barium palladium germanide (Ba2PdGe) [R3m] by PET-OMat-S (machine-learned potential) (remark: without LO-TO splitting) -> highest Γ-point phonon frequency 157 cm-1
Al4GeSnO10 [Amm2] by rigid-ion Morse (force field) (remark: without LO-TO splitting) -> highest Γ-point phonon frequency 951 cm-1
GeSbSe3 [R-3] by PET-OMat-S+D3(BJ) (machine-learned potential) (remark: without LO-TO splitting) -> highest Γ-point phonon frequency 306 cm-1
Cd5HgSe4Te2 [P3m1] by DFT-PBEsol (remark: without LO-TO splitting) -> highest Γ-point phonon frequency 190 cm-1
RbLiGeF6 [P312], on the lattice of CsLiGeF6 by DFT (r2SCAN) (remark: without LO-TO splitting) -> highest Γ-point phonon frequency 603 cm-1
CsPbO6I [P312] by DFT (r2SCAN) (remark: without LO-TO splitting) -> highest Γ-point phonon frequency 670 cm-1
Mg4AuIn intermetallic [I422] by DFT-PBEsol (remark: without LO-TO splitting) -> highest Γ-point phonon frequency 255 cm-1
NbRhPtZn intermetallic [I-4m2] by DFT-PBEsol (remark: without LO-TO splitting) -> highest Γ-point phonon frequency 226 cm-1
Ga2AlAs2Sb5 [R3m] by DFT-PBEsol (remark: without LO-TO splitting) -> highest Γ-point phonon frequency 290 cm-1
FeGa [Cmcm] by HSE12 (remark: not the ground state; without LO-TO splitting) -> highest Γ-point phonon frequency 274 cm-1
full-Heusler TiRu2Ge, +5.4% shear strain between [110] and [001] by PET-MAD-S 1.6 (machine-learned potential) (remark: without LO-TO splitting) -> highest Γ-point phonon frequency 245 cm-1
barium strontium cadmium fluoride (BaSrCdF6) [Imm2] by DFT (r2SCAN) (remark: without LO-TO splitting) -> highest Γ-point phonon frequency 358 cm-1